hexagonal titanium nickel germanide TiNiGe in P-62m, No. 189, on the lattice of TiPdGe / LDA / calculated band gap 0.00 eV
Li2PbSe2 in P-3m1 / HSE06 / calculated band gap 2.18 eV
V2Se in P4/nmm / HSEsol / calculated band gap 0.00 eV
C40 Ge2Ta, at 20 GPa / r2SCAN / calculated band gap 0.00 eV [lab value: Ge2Ta (C40, P6222) at ambient pressure: band gap = 0 eV (a metal, no gap)]